r2SCAN predicts that tetragonal ordered Hf₀.₅Zr₀.₅O₂ in No. 115 (pressure: 2.5 GPa) (remark: without LO-TO splitting) has an ω_max(Γ) of 675 1/cm. r2SCAN gives hexagonal AgScO₂ in No. 194 (pressure: 12 GPa) (remark: without LO-TO splitting) an ω_max(Γ) of 738 1/cm. PET-MAD-S 1.6+D3(BJ) (machine-learned potential) predicts that KGeSb in P3m1 (remark: without LO-TO splitting) has an ω_max(Γ) of 212 1/cm. HSE06 predicts that Ti3TaIn2 in P-3m1 (remark: without LO-TO splitting) has an ω_max(Γ) of 271 1/cm. SevenNet-l3i5 (machine-learned potential) gives trigonal Mn₆N in No. 162 (under biaxial strain of +0.8% in the (0001) plane) (remark: without LO-TO splitting) an ω_max(Γ) of 742 1/cm. r2SCAN+D3(BJ) predicts that Al2Se5 in C2/m (-3% uniaxial strain along [010]) (remark: without LO-TO splitting) has an ω_max(Γ) of 466 1/cm. Stillinger-Weber (force field) gives rhombohedral Zn₃Hg₂S₂Te₃ in No. 160 (remark: without LO-TO splitting) an ω_max(Γ) of 402 1/cm. r2SCAN gives BSb in P42/mnm (remark: without LO-TO splitting) an ω_max(Γ) of 664 1/cm.